Simulation summary

Compound	Symmetry	System	Functional	Result
trigonal SnSi4C3Ge2	P3m1, #156	N-for-C substitution (next to 1 Si), 1 of 9 replaced	DFT-LDA	density of states within about 0.4 eV of the Fermi energy 0.205 states/eV per atom
hexagonal TiAl2	P6_3/mmc, #194	-	BEEF-vdW	density of states within about 0.4 eV of the Fermi energy 0.510 states/eV per atom
NbSe4	C2/c	Bi substituting for Nb, 1 in 6	HISS	density of states within about 0.4 eV of the Fermi energy 0.178 states/eV per atom
cubic Laves phase NbCo2	-	Bi-for-Co substitution, 1 of 16 replaced	r²SCAN-L	density of states within about 0.4 eV of the Fermi energy 1.454 states/eV per atom
Ca4IrCu	C2/c	neutral Ca-on-Cu antisite, 24-atom cell	DFT-LDA	density of states within about 0.4 eV of the Fermi energy 0.646 states/eV per atom
tetragonal MgZr2Ir3	P4/mmm, #123	Ni-for-Ir substitution (next to 6 Ir, 4 Mg and 4 Zr), 1 of 12 replaced	HSE	density of states within about 0.4 eV of the Fermi energy 0.394 states/eV per atom
trigonal Ti6Al2N	P-3m1, #164	neutral Al-on-Ti antisite defect, 27-atom simulation cell	r²SCAN	density of states within about 0.4 eV of the Fermi energy 0.855 states/eV per atom
monoclinic Ta2Nb4CN5	C2/m, #12	-	MS-B86bl	density of states within about 0.4 eV of the Fermi energy 0.278 states/eV per atom
W2Ir5Pt	Amm2	-	HSE	density of states within about 0.4 eV of the Fermi energy 0.482 states/eV per atom
FeIrO4	I41md	neutral Fe vacancy, 24-atom cell	mBEEF	density of states within about 0.4 eV of the Fermi energy 0.402 states/eV per atom; spin polarisation of the electronic states near the Fermi level 1.17 %; total spin magnetic moment of the cell 2.409 Bohr magnetons; maximum atom-resolved spin moment 1.842 Bohr magnetons
cubic Ta3Sn	Pm-3n, #223	Mn-for-Sn substitution, 1 of 8 replaced	TM	density of states within about 0.4 eV of the Fermi energy 0.952 states/eV per atom
trigonal Zr5Te6	P-3m1, #164	-	GAM	density of states within about 0.4 eV of the Fermi energy 0.594 states/eV per atom
trigonal LaRh2P2	P3_221, #154	neutral La-on-Rh antisite defect (site 2 of 2), 30-atom simulation cell	r²SCAN	density of states within about 0.4 eV of the Fermi energy 0.491 states/eV per atom
trigonal HfTa3C2	P-3m1, #164	Nb-for-Hf substitution, 1 of 6 replaced	rMS-RPBEl	density of states within about 0.4 eV of the Fermi energy 0.480 states/eV per atom
tetragonal Nb3Au2	I4/mmm, #139	Sb-for-Au substitution, 1 of 10 replaced	N12-SX	density of states within about 0.4 eV of the Fermi energy 0.395 states/eV per atom
tetragonal PtPd12Bi3	P4/mmm, #123	-	GGA-PBEsol	density of states within about 0.4 eV of the Fermi energy 0.783 states/eV per atom
WRuPdSi3	Pmm2	-	r²SCAN	density of states within about 0.4 eV of the Fermi energy 0.188 states/eV per atom
tetragonal CaPtPdGa2	I-4m2, #119	Sn-for-Ga substitution, 1 of 10 replaced	BEEF-vdW	density of states within about 0.4 eV of the Fermi energy 0.501 states/eV per atom
monoclinic TiMoS4	Cm, #8	-	DFT-LDA	density of states within about 0.4 eV of the Fermi energy 0.399 states/eV per atom
monoclinic BaIrO3	C2/m	N substituting for O (site 1 of 6), 1 in 18	GAM	density of states within about 0.4 eV of the Fermi energy 0.467 states/eV per atom; spin polarisation of the electronic states near the Fermi level -8.53 %; total spin magnetic moment of the cell 0.653 Bohr magnetons; maximum atom-resolved spin moment 0.372 Bohr magnetons
monoclinic TaWMo2S8	Pm, #6	-	r²SCAN+rVV10	density of states within about 0.4 eV of the Fermi energy 0.227 states/eV per atom
cubic Nb3Ir	Pm-3n, #223	Al-for-Ir substitution, 1 of 8 replaced	r²SCAN+SOC	density of states within about 0.4 eV of the Fermi energy 0.700 states/eV per atom
trigonal YPdTl	P31m, #157	neutral Pd-site vacancy (next to 3 Tl and 6 Y), 27-atom simulation cell	TM	density of states within about 0.4 eV of the Fermi energy 0.645 states/eV per atom
Sr2TiTaO6	Fm-3m	Rb substituting for Sr, 1 in 8	HSE	density of states within about 0.4 eV of the Fermi energy 0.162 states/eV per atom
orthorhombic IrCuZn6	Pmm2, #25	Au-for-Cu substitution, 1 of 4 replaced	HSE12	density of states within about 0.4 eV of the Fermi energy 0.222 states/eV per atom
HfVS2Se2	-	atomically thin sheet	r²SCAN	density of states within about 0.4 eV of the Fermi energy 0.372 states/eV per atom; spin polarisation of the electronic states near the Fermi level 78.14 %; maximum atom-resolved spin moment 1.350 Bohr magnetons
orthorhombic Au7Zn2Ga2	Imm2, #44	-	GGA-PBEsol	density of states within about 0.4 eV of the Fermi energy 0.281 states/eV per atom
Ag3Al5	P-4m2	-	AM05	density of states within about 0.4 eV of the Fermi energy 0.369 states/eV per atom
monoclinic MgTa3Fe8	Cm, #8	-	N12	density of states within about 0.4 eV of the Fermi energy 1.075 states/eV per atom; spin polarisation of the electronic states near the Fermi level -11.06 %; maximum atom-resolved spin moment 1.728 Bohr magnetons
Ni3Au2CuSn6	P-3m1	-	r²SCAN	density of states within about 0.4 eV of the Fermi energy 0.411 states/eV per atom
monoclinic WB	C2/c, #15	Pt-for-W substitution, 1 of 14 replaced	r²SCAN+SOC	density of states within about 0.4 eV of the Fermi energy 0.354 states/eV per atom
rhombohedral Mg2Pt3Si	R-3m, #166	-	rSCAN	density of states within about 0.4 eV of the Fermi energy 0.249 states/eV per atom